Calculations on a C atom (bonded to 3 H and N; one of 2 alike) of intact adsorbed SiMe3(NMe2) on bare (111) slab of bixbyite-phase In2O3 (at a coverage of 0.56/nm²) with PBEsol ΔSCF on r²SCAN+rVV10 geometries (remark: its lab check passed, but had no case like this) yield a core-level C 1s binding energy (from the vacuum level of the adsorbate-free surface, calibrated to one measured line) of 291.31 eV. With ωB97M-V//ωB97X-D3(BJ), we obtain for the gas-phase dissociative electron attachment e⁻ + BCpMe2 → BMe2⁻ + Cp (remark: not checked against measurements) a thermochemical threshold energy at 0 K of 3.63 eV. Calculations on a surface Zn atom (bonded to 5 O; 1.2 Å below the adsorbate-free surface's top heavy atom; one of 2 alike) beside the adsorbed product of the step O-H* + O-InMe2* → (O)2InMe* + CH4 (earlier: InMe3 binds at O-H and loses Me as CH4) on hydroxylated wurtzite ZnO(0001) (5.6 bridging OH/nm²) (at a coverage of 0.92/nm²) with r²SCAN ΔSCF on r²SCAN+rVV10 geometries (remark: its lab check passed, but had no case like this; the slab has an unscreened polarization field; the slab's own field lowers the top's lines by roughly 0.2 eV against the substrate's; the product may have lower forms) yield a core-level Zn 2p3/2 binding-energy shift (relative to the substrate's own line) of -0.13 eV and an initial-state part of the Zn 2p3/2 shift (relative to the substrate's own line) of -0.36 eV. Calculations on the (O_i + Si_C) complex in 4H-SiC (4H crystal, hexagonal (h) carbon lattice site, Q = -1, electron spin 1/2, roughly Cs defect geometry) with PBEsol on HSE06 geometries (remark: this charge is never the stable one) yield a net spin on all the C atoms of 0.24 electrons, a net spin on all the O atoms of 0.12 electrons and a net spin on all the Si atoms of 0.64 electrons. With hybrid DFT (HSE06), we obtain for the (W_Hf + Si_Hf) complex in monoclinic HfO2 (net spin moment: 1 μB for charge -1, 2 μB for charge -2, metastable defect configuration for charge -1) (remark: may be a broken-symmetry spin state; the carrier changes its orbital on the way; such barriers missed their lab check, and real ones can be far lower) a Marcus capture barrier (electron capture at charge -1) of 0.02 eV. Calculations on the nearest metal to an H on metal at an O vacancy holding one H (charge -1; with two electrons trapped on metals) in non-crystalline InGaZnO4 formed by cooling at 3 kelvin per picosecond with LAK on r²SCAN geometries (remark: such values missed their lab check; a learned potential made the glass; most sites may ionize in a larger cell; some sites include a lasting rearrangement of the glass; most sites are probably less stable than at charge +1) yield a size of the quadrupole coupling C_Q of ⁷¹Ga (mean over 7 sites where that is Ga) of 22.9 MHz, a size of the quadrupole coupling C_Q of ⁷¹Ga (lowest of 7 sites where that is Ga) of 12.2 MHz, a size of the quadrupole coupling C_Q of ⁷¹Ga (highest of 7 sites where that is Ga) of 31.1 MHz and a scatter (1σ) of the size of the quadrupole coupling C_Q of ⁷¹Ga (over 7 sites where that is Ga) of 6.5 MHz. Calculations on an Y adatom on Fe(100) with transition-state theory on RPBE (remark: the same calculation in r2SCAN+rVV10 missed its lab check on barriers; the prefactor is assumed, and may be tenfold off) yield a rate per path of exchange with a surface atom (25 °C) of 230 s⁻¹, a rate per path of exchange with a surface atom (100 °C) of 23000 s⁻¹, a rate per path of exchange with a surface atom (250 °C) of 4.4e+06 s⁻¹ and a rate per path of exchange with a surface atom (400 °C) of 8.1e+07 s⁻¹. With DFT-LDA, we obtain for wurtzite-type GaN with zinc substituted on 25% and germanium on 25% of the cation sites (zero stress, single Ga24Zn12Ge12N48 SQS, lowest-energy unconstrained switching path found, 48 f.u. reversed) (remark: not checked against measurements) a switching barrier of 115.2 meV per formula unit. With DFT (r2SCAN), we obtain for vacancy-mediated migration of lithium in PtAl2 (space group Fm-3m, no. 225) (substitutional on the Al site, paired with V_Al) (remark: not checked against measurements; activation energies built on it missed their lab check) a migration barrier (in all three dimensions) of 0.98 eV and a top of the highest hop in which the guest moves (above the lowest guest-vacancy pair) of 0.22 eV. With ωB97M-V/SMD//B3LYP-D4, we obtain for the aqueous cleavage of the Si-O bond of Si(OH)-O at a corner of the prism Si6O9, on the edge between its two triangles, whose other corners bear H (a cluster model of SiO2) by water (helped by H3PO4) (3 further explicit waters, etchant at 1 mol/L, associative path) (remark: this method missed its lab check) an electronic energy of the product complex relative to the separated reactants of -38.3 kJ/mol. Calculations on an O atom (of a hydroxyl; neighbours Ga at 1.89 Å (which has 5 O), Ga at 2.05 Å (5 O); H at 1.001 Å; 1.0 Å from the defect) at interstitial H (charge +1; as a hydroxyl; nearest metals Ga at 2.4 Å, Ga at 2.4 Å, Zn at 2.6 Å, Zn at 2.7 Å and In at 2.8 Å) in amorphous multicomponent oxide with In, Ga and Zn cations in a mole ratio of 1:2:1 with DFT (r2SCAN) (remark: not checked against measurements; a learned potential made the glass; without the cell's charged background, about 0.2 eV higher per unit of positive charge; with the core hole its sign may differ) yield an initial-state O 1s binding-energy shift (relative to its element's mean in the defect-free film) of 0.69 eV and an initial-state O 1s binding-energy shift (relative to the same atom without the defect) of 1.06 eV. With r²SCAN+rVV10, we obtain for Hf0.75Zr0.25O2:Ti (3.12 cat%) in the monoclinic P21/c phase (fully relaxed, single Hf23Zr8TiO64 SQS) (remark: not checked against measurements) a Hill bulk modulus of 185 GPa and a Hill shear modulus of 100 GPa. With optB88-vdW//rev-vdW-DF2, we obtain for Ir(cod)Cp adsorbed on Ir(111) precovered with 7.4 O per nm² (1.61 nm² cell, cod: 1,5-cyclooctadiene) (remark: the same calculation in rev-vdW-DF2 missed its lab check on clean surfaces) a formation energy (against Ir(cod)Cp(g)) of -1.67 eV and a change in adsorption energy from the clean surface (positive if weaker) of -0.38 eV. Calculations on the band of the bend of OH bonded to Hf and Si (one mode per cell) at the reacting site after the step O-HfBr3* + H2O → O-HfBr2(OH)* + HBr (earlier: HfBr4 binds at O-H and loses Br as HBr) on SiO2(101) (α-cristobalite, 4.9 single silanols/nm²) (computational cell 1.6 nm² in area) with r²SCAN+rVV10 (remark: not checked against measurements; the product may have lower forms) yield an infrared intensity (per cell, field normal to the surface) of 21 km/mol. Calculations on the (Va_Al + C_Al) complex in alpha-Al2O3 (charge 0, spin 1, about C1 symmetry, nucleus: O with 3 Al at 1.87 to 1.94 Å, 9.36 Å from the atom with the most spin) with hybrid DFT (HSE06) (remark: the ground state is unsure) yield a net p spin on the atom (in its PAW sphere) of 0.643 electrons. With r²SCAN on HSE06 geometries, we obtain for the (H_i + S_Si) complex in Si (charge 0, spin 1/2, about C3v symmetry, nucleus: Si with 4 Si at 2.35 to 2.36 Å, 3.86 Å from the atom with the most spin, mean of 3 alike) (remark: the cell is far too small for this state; the isotropic part lacks core polarization) an isotropic ²⁹Si hyperfine coupling a of -21.9 MHz and an axial ²⁹Si hyperfine coupling b (A∥ = a + 2b) of -0.69 MHz.